Compound  Space group  Case  Functional  Electronic density of states near the Fermi level (within about 0.4 eV) [states/eV per atom]
Pt2PdZn4  I4/mmm, No. 139  neutral Zn-on-Pt antisite (Zn(Pt)), 28-atom simulation cell  OFR2  0.293
HfCu2Al  P63/mmc  Ge substituting for Al, 1 in 8  vdW-DF3-opt1  0.355
TaSn3S8  P2/m, No. 10  neutral S vacancy (V(S)) (site 4 of 4), 24-atom simulation cell  HSEsol  0.199
CoAl6Si2  P31m, No. 157  neutral Si vacancy (V(Si)), 27-atom simulation cell  PBEsol  0.327